- Cd$_{2}$Zn$_{5}$O$_{7}$ (R3m): PBE formation energy per atom -1.27 eV per atom
- RbOs$_{2}$O$_{6}$ (Fd$\bar{3}$m): WC calculated band gap E$_{g}$ 0.00 eV [experiment: band gap 0 eV (a metal, no gap)]